1. low-density amorphous structure of InGaZnO₄ at 5.24 grams per cubic centimetre, 96 O atoms, defect-free, melt-quenched sample 5: HSE06 on r2SCAN geometries (remark: such values missed their lab check; a learned potential made the glass) mean size of the quadrupole coupling C_Q of ¹⁷O (over all) 4.20 MHz, mean size of the quadrupole coupling C_Q of ¹⁷O (over the 62 bonded to 3 metals) 4.99 MHz, mean size of the quadrupole coupling C_Q of ¹⁷O (over the 33 bonded to 4 metals) 2.68 MHz